First-principles data

## CoNiB (Ima2, #46)
PET-OMat-S (machine-learned potential) results
lowest zone-center optical phonon frequency (negative if imaginary): 149.5 cm⁻¹

## Sc3GaAl2N6 (Amm2, #38)
PET-OMat-S+D3(BJ) (machine-learned potential) results
lowest zone-center optical phonon frequency (negative if imaginary): -188.1 cm⁻¹